Computed values

With DFT-LDA, we obtain for the cesium barium phosphide CsBaP [F-43m] a heat of formation of -0.62 eV atom⁻¹.
Calculations on NbSn intermetallic [I4/mmm] (+1.6% uniaxial deformation along [001], cell otherwise fixed) with r²SCAN yield an average nearest-neighbor distance of 2.889 Å, a distance from tin to the closest atom in its first coordination shell of 2.930 Å and a first-shell Sn bond distance (max.) of 3.067 Å.
Calculations on Mg3Y2CuAu intermetallic [C2] (chemically ordered, Amm2) with GGA-PBEsol yield a density of states N(E) averaged over approximately EF ± 0.4 eV of 0.634 states/eV per atom.
With HSE, we obtain for Pb3P2Se6 [P-3] (-2% uniaxial strain along [1-100]) a calculated band-gap energy of 1.28 eV.